DFT results

Crystal; Symmetry; System; Method; Remark; Result
ordered AlAs0.75Sb0.25; Pmm2; at 3 GPa; DFT (r2SCAN); without LO-TO splitting; highest zone-center phonon 395 cm-1
Ba2PtAl2 intermetallic; R-3m; -; hybrid DFT (HSE06); -; "density of states within about 0.2 eV of the Fermi level 0.975 states/eV per atom; elastic constant C11 92.26 GPa; elastic constant C12 35.60 GPa; elastic constant C13 2.02 GPa; elastic constant C33 33.25 GPa; elastic constant C44 -7.99 GPa"
α-SeO2; -; -1% biaxial strain in the (001) plane; rVV10; -; lowest optical phonon at the zone centre (negative if imaginary) 18.86 cm⁻¹
LaNi3Zn2 intermetallic; Cmmm; -; hybrid DFT (HSE06); -; volume 15.5 Å³/atom
PdTeSe; P21/m; -; hybrid DFT (HSE06); -; calculated band gap 0.00 eV
Sr2TlInBr5Cl; P1; -; DFT (PBEsol); -; calculated band gap 3.43 eV
cesium sodium gallium bromide (Cs2NaGaBr6); Fm-3m; -; DFT (r2SCAN); -; volume 32.9 Å³/atom
cesium barium mercury antimonide (CsBaHgSb); F-43m; -; DFT (PBEsol); -; bulk modulus 23 GPa